transition-state theory on HSE06-D3(BJ)//r2SCAN+rVV10 predicts that the reaction O-H* + HfCp(NMe2)3 → O-Hf(C5H5)(NMe2)2* + HNMe2 (HfCp(NMe2)3 = (cyclopentadienyl)tris(dimethylamido)hafnium) at a full inhibitor layer of bis(dimethylamino)dimethylsilane (bound by SiMe2(NMe2)2 + H* → SiC4H12N* + C2H7N; 2.1 per nm²) on amorphous SiO2 with 4.1 OH per nm² (1.45 nm² cell, gas at 10 Pa) (remark: not checked against measurements; an unconfirmed saddle; one patch of a glass that a learned potential made; the slab has a lower form; with estimated vibrations) has an Arrhenius parameter E<sub>a</sub> for the rate constant from the adsorbed state at 250 °C of 0.77 eV, a decadic logarithm of the rate coefficient in s⁻¹ for reaction out of the adsorbed state at 250 °C of 2.4 and a log10 of the reactive sticking probability at 250 °C of -9.5.
transition-state theory on rev-vdW-DF2//r2SCAN+rVV10 predicts that the reaction N-H* + WCl5 → N-WCl4* + HCl at a full inhibitor layer of acetylacetone (enol) (bound by Hacac + NH2* → C5H7O2* + NH3; 3.4 per nm²), less one molecule per cell, on amorphous Si3N4 with 4.3 NH2 and 4.3 NH per nm² (1.16 nm² cell, gas at 10 Pa) (remark: not checked against measurements; from a constrained structure, not a true saddle; its edge-sharing tetrahedra may be unusually reactive; one patch of a glass that a learned potential made; the slab has a lower form; the true top may be higher; with estimated vibrations) has an Arrhenius parameter E<sub>a</sub> for the rate constant from the adsorbed state at 400 °C of 2.13 eV, a decadic logarithm of the rate coefficient in s⁻¹ for reaction out of the adsorbed state at 400 °C of -2.7 and a log10 of the reactive sticking probability at 400 °C of -9.5.
transition-state theory on optB88-vdW//r2SCAN+rVV10 predicts that the reaction [C8H17O3P]H* + HfCp(NMe2)3 → [C8H17O3P]Hf(C5H5)(NMe2)2* + HNMe2 (HfCp(NMe2)3 = (cyclopentadienyl)tris(dimethylamido)hafnium) at a full inhibitor layer of octylphosphonic acid (bound by OctPO3H2 → PC8H18O3* + ½ H2; 5.4 per nm²), less one molecule per cell, on clean W(110) (lateral cell area 1.48 nm², under 10 Pa of gas) (remark: not checked against measurements; from a constrained structure, not a true saddle; the reference layer relaxed to a lower form; with estimated vibrations) has an Arrhenius parameter E<sub>a</sub> for the rate constant from the adsorbed state at 250 °C of 7.31 eV, a decadic logarithm of the rate coefficient in s⁻¹ for reaction out of the adsorbed state at 250 °C of -62.2 and a log10 of the reactive sticking probability at 250 °C of -73.6.
transition-state theory on rev-vdW-DF2//r2SCAN+rVV10 gives the reaction [C4H10O3Si]H* + HfCp(NMe2)3 → [C4H10O3Si]Hf(C5H5)(NMe2)2* + HNMe2 (HfCp(NMe2)3 = (cyclopentadienyl)tris(dimethylamido)hafnium) at a full inhibitor layer of butyltrihydroxysilane (bound by Si(nBu)(OH)3 + OH* → SiC4H11O3* + H2O; 4.2 per nm²) on a-HfO<sub>2</sub> with a surface OH coverage of 6.7 per nm² (lateral cell area 1.19 nm², under 10 Pa of gas) (remark: not checked against measurements; from a constrained structure, not a true saddle; one patch of a glass that a learned potential made; the reference layer relaxed to a lower form; with estimated vibrations) an Arrhenius parameter E<sub>a</sub> for the rate constant from the adsorbed state at 250 °C of 0.67 eV, a decadic logarithm of the rate coefficient in s⁻¹ for reaction out of the adsorbed state at 250 °C of 1.6 and a log10 of the reactive sticking probability at 250 °C of -12.2.
transition-state theory on optB88-vdW//r2SCAN+rVV10 gives the reaction O-H* + HfCl4 → O-HfCl3* + HCl at a full inhibitor layer of (dimethylamino)trimethylsilane (bound by SiMe3(NMe2) + H* → SiC3H9* + C2H7N; 2.7 per nm²), less one molecule per cell, on amorphous Al2O3 with 7.2 OH per nm² (1.11 nm² cell, gas at 10 Pa) (remark: not checked against measurements; one patch of a glass that a learned potential made; the slab has a lower form; with estimated vibrations) an Arrhenius parameter E<sub>a</sub> for the rate constant from the adsorbed state at 250 °C of 0.89 eV, a decadic logarithm of the rate coefficient in s⁻¹ for reaction out of the adsorbed state at 250 °C of 4.6, a log10 of the reverse rate constant in s⁻¹ at 250 °C of 12.0 and a log10 of the reactive sticking probability at 250 °C of 0.0.
transition-state theory on rev-vdW-DF2//r2SCAN+rVV10 predicts that the reaction NMe3 → C3H8N* + H* (by C-H scission, on the surface's metal atoms; NMe3 = trimethylamine) on bare TiN(100) (1.16 nm² cell, gas at 10 Pa) (remark: this method missed its lab check on sticking probabilities) has an Arrhenius parameter E<sub>a</sub> for the rate constant from the adsorbed state at 250 °C of 1.72 eV, a decadic logarithm of the rate coefficient in s⁻¹ for reaction out of the adsorbed state at 250 °C of -4.0, a log10 of the reverse rate constant in s⁻¹ at 250 °C of 3.8 and a log10 of the reactive sticking probability at 250 °C of -12.8.
transition-state theory on rev-vdW-DF2//r2SCAN+rVV10 gives the reaction Hf(NMe2)4 → C8H23HfN4* + H* (by C-H scission; Hf(NMe2)4 = tetrakis(dimethylamido)hafnium) at a full inhibitor layer of acetic acid (bound by AcOH → C2H3O2* + ½ H2; 7.6 per nm²), less one molecule per cell, on clean Ru(0001) (lateral cell area 1.57 nm², under 10 Pa of gas) (remark: not checked against measurements; an unconfirmed saddle; with estimated vibrations) an Arrhenius parameter E<sub>a</sub> for the rate constant from the adsorbed state at 250 °C of 0.98 eV, a decadic logarithm of the rate coefficient in s⁻¹ for reaction out of the adsorbed state at 250 °C of -0.8 and a log10 of the reactive sticking probability at 250 °C of -16.0.